DFT results

With r2SCAN, we obtain for cleavage along a (0001) plane doped with Ge at Ru sites in hexagonal Ru (P6$_{3}$/mmc, #194) (3.95 Ge per nm² or 1 per 4 primitive cells of the plane, neutral cell, cut between atomic planes 2.13 Å apart, with Ge in the crystal before cleaving) (remark: r2SCAN probably overstates the clean faces' magnetism) a net Bader charge of germanium of 0.29 e, a d$_{min}$(Ge-Ru) of 2.667 Å and an expansion perpendicular to the sheet of -0.02 Å.
Calculations on a Zn atom (bonded to 4 O at 1.94 to 2.20 Å) in amorphous In-Ga-Zn oxide (In:Ga:Zn = 1:1:2) (defect-free, quenched sample 7) with LAK on r²SCAN geometries (remark: such values missed their lab check; a learned potential made the glass) yield a C_Q(⁶⁷Zn) of 30.4 MHz.